DFT results

With RPBE//rev-vdW-DF2, we obtain for SiBr3Cl on the Mo/Si-terminated (110) surface of tetragonal MoSi2 (remark: the same calculation in rev-vdW-DF2 missed its lab check) a ΔE_ads (negative for stable adsorption) of -0.93 eV and a formation energy relative to HCl(g), SiH4(g), HBr(g) and H2(g) of -3.58 eV.

With r2SCAN meta-GGA, we obtain for an O atom (bonded to 2 Ga and 1 Zn; 3.31 Å from the defect) at an O vacancy (charge +2; the missing O was bonded to 3 In and 1 Ga; nearest metals Ga at 1.6 Å, In at 2.1 Å, In at 2.5 Å, In at 2.8 Å and In at 3.3 Å) in amorphous In-Ga-Zn oxide (In:Ga:Zn = 4:1:1) (remark: not checked against measurements; a learned potential made the glass; without the cell's charged background, about 0.2 eV higher per unit of positive charge; with the core hole its sign may differ) an initial-state O 1s core-level shift (CLS) from the mean O binding energy in the defect-free film of -0.04 eV and an O 1s BE shift (initial state only, same atom, defective minus pristine) of -0.31 eV.

Calculations on the gas-phase dissociative electron attachment e⁻ + PdCp(OH) → Pd(OH) + Cp⁻ with r2SCAN-D4//ωB97X-D3(BJ) (remark: not checked against measurements; a ground state's spin is unsure) yield a thermodynamic energy threshold E_thr at 0 K of 0.89 eV.

Calculations on the H⁻ + CH2C⁺ ion-pair channel of gas-phase C2H3 under electron impact (parent molecule: vinyl radical) with PBE0-D3(BJ)//ωB97X-D3(BJ) (remark: not checked against measurements) yield a thermodynamic energy threshold E_thr at 0 K of 14.12 eV.

Calculations on (cyclopentadienyl)trimethoxohafnium adsorbed on a full inhibitor layer of acetylacetone (enol) (bound by Hacac + NH2* → C5H7O2* + NH3; 3.4 per nm²), less one molecule per cell, on a-Si3N4 surface bearing 4.3 NH2 groups and 4.3 NH groups per nm² (1.16 nm² of surface per supercell) with transition-state theory on optB88-vdW//r2SCAN+rVV10 (remark: not checked against measurements; one patch of a glass that a learned potential made; the slab has a lower form; with estimated vibrations) yield a decadic logarithm of the molecular desorption rate constant in s⁻¹ at 150 °C of 11.8.

Calculations on the Zn_Ga-Zn_Ga associate in monoclinic indium gallium zinc oxide in P2/m (Ga and Zn ordered in rows, charge +1, spin 3/2, about Cs symmetry, nucleus: Ga with 5 O at 1.84 to 2.15 Å, 3.97 Å from the atom with the most spin, mean of 2 alike) with HSE06 hybrid DFT (remark: the isotropic part lacks core polarization) yield a principal value of A(⁶⁹Ga) closest to zero of -22.0 MHz, a ⁶⁹Ga principal hyperfine coupling constant (second largest in magnitude) of -22.9 MHz and a ⁶⁹Ga A-tensor eigenvalue of largest magnitude of -23.4 MHz.

With r2SCAN+rVV10 on r2SCAN geometries, we obtain for the recoil ejection of H from the surface of (110) surface of tungsten, initially bare, with 28.3 hydrogen atoms added per square nanometer (outermost H atom with 1 H-W bond to the surface, recoil along the outward surface normal, 0.85 nm² cell, 0 K) (remark: the same calculation in r2SCAN missed its lab check on differences between elements' cohesive energies) an unrelaxed removal energy of neutral H (all atoms fixed) of 2.51 eV.

Calculations on EtCOOH adsorbed on bare Rh(111) (non-dissociative adsorption, θ = 1.01 nm⁻²) with r2SCAN+rVV10 yield a closest bonding distance of adsorbate O to surface Rh of 2.11 angstrom, a largest Δd(C-O) on adsorption of -0.046 angstrom and a largest Δd(O-H) on adsorption of 0.036 angstrom.

Calculations on a surface O atom (bonded to 2 Si; 1.9 Å below the surface's top heavy atom; one of 20 alike) of α-cristobalite SiO2(101) with 4.9 NH2 per nm² with r2SCAN ΔSCF on r2SCAN+rVV10 geometries (remark: its lab check passed, but had no case like this; one of several forms of this termination; the surface is metastable, as it has a lower form) yield an O 1s BE (vs. E_vac, one-point calibration to experiment) of 536.37 eV, an O 1s chemical shift referenced to the substrate's own O 1s line of 0.02 eV, an initial-state component of the O 1s binding energy shift with respect to the substrate line of -0.02 eV and a final-state contribution to the O 1s core-level shift relative to the substrate peak of 0.04 eV.

With r2SCAN meta-GGA, we obtain for Cu2Al3 in P-3m1 (remark: not checked against measurements) a G/A (ballistic) across (0001) of 0.543 ×10¹⁵ S/m², a G/A (ballistic) across (10-10) of 0.565 ×10¹⁵ S/m², a G/A (ballistic) across (11-20) of 0.558 ×10¹⁵ S/m², a G/A (ballistic) across (10-11) of 0.559 ×10¹⁵ S/m² and a ⟨G/A⟩ in the ballistic limit, averaged over all plane normals of 0.540 ×10¹⁵ S/m².

Calculations on AlH2Cl* dissociation to AlH2* + Cl* at the (111) surface of iridium with harmonic transition-state theory on RPBE//rev-vdW-DF2 (remark: a bond is so stretched that an adsorbate may be little more than its pieces; the barrier may be far too high, as the path may not begin at the reactant's lowest pose) yield a decadic logarithm of the forward rate coefficient in s⁻¹ at 200 °C of -4.2, a decadic logarithm of the forward rate coefficient in s⁻¹ at 300 °C of -1.3, a decadic logarithm of the forward rate coefficient in s⁻¹ at 400 °C of 0.8 and a log₁₀(k_−1/s⁻¹), reverse step, per site with θ = 1 for each reacting adsorbate, T = 300 °C of 11.3.

Calculations on layered hexagonal (held flat) GaN (stress-free) with GGA-PBEsol yield a cell length a of 3.306 angstrom and a c of 4.731 angstrom.

With HSE06 hybrid DFT, we obtain for interstitial hydrogen in amorphous gallium zinc oxide (Ga:Zn = 2:1) (averaged over 6 sites, each with 1 Ga neighbours) (remark: a learned potential made the glass; not checked against measurements) a smallest single-jump barrier for metal-bonded H to form a hydroxyl group, charge state -1 of 1.93 eV.

With DFT-LDA, we obtain for wurtzite GaN with Dy on 25% of the cation sites (stress-free, one quasi-random Ga36Dy12N48 cell, uniform polarization reversal through the layered hexagonal structure) (remark: the same calculation in r2SCAN+rVV10 missed its lab check; real films switch at far lower fields) an intrinsic coercive field for forward switching, from the steepest slope of the energy path of 27.8 MV/cm and an intrinsic coercive field from the maximum slope of the switching path, backward of 26.3 MV/cm.

With ωB97M-V//ωB97X-D3(BJ), we obtain for the gas-phase dissociation RhCp(CO)(CNMe)⁻ → Rh(CO)(CNMe)⁻ + Cp (CNMe: methyl isocyanide) (remark: not checked against measurements) a D(0 K) of 2.42 eV.

Calculations on C solute at the Σ13 (431)/[-111] symmetrical tilt grain boundary of fcc Cu (substitutional solute on the Cu sublattice at the boundary plane, 0.98 nm²/solute) with r2SCAN meta-GGA (remark: this method missed its lab check) yield a segregation energy with respect to the interstitial solute in bulk Cu (negative if bound) of -0.65 eV.